DFT results

## magnesium-doped wurtzite ZnO (66.7% of cation sites), (0001) film at 0% biaxial strain, one quasi-random Mg32Zn16O48 cell
r²SCAN results
remark: not checked against measurements
square of the thickness-mode electromechanical coupling factor kt: 18.9 %

## wz-AlN:Mg,Sn with 16.7% Mg and 16.7% Sn as percentages of all cation sites, stress-free, one quasi-random Al32Mg8Sn8N48 cell
r2SCAN+rVV10 results
remark: this method missed its lab check
square of the thickness-mode electromechanical coupling factor kt: 7.9 %